Computed values

* MnRhAu in P4/nmm, No. 129: DFT-PBEsol net magnetic moment μ 1.2 Bohr magnetons per atom
* MgMnCoPt in P4_2/mmc, No. 131: DFT-HSE06 net magnetic moment μ 1.4 Bohr magnetons per atom
* Hf2VS6 in R-3, +3% biaxial strain in the (0001) plane, other dimensions held: HSE06+D3(BJ) net magnetic moment μ 0.1 Bohr magnetons per atom
* Co5Cu2 in Immm: DFT-PBEsol net magnetic moment μ 1.1 Bohr magnetons per atom